Simulation summary

Crystal  Space group  System  Functional  Volume [Å³ per atom]
Hf5BN4  I4/m  at 3 GPa  BLYP  12.4
SnPt2S4Se2  P3m1  +1.5% uniaxial strain along [1-100]  rVV10  21.5
BaNi2As2  C2/m  -  r2SCAN  20.1
NbIrPb  F-43m  -  PBEsol  20.3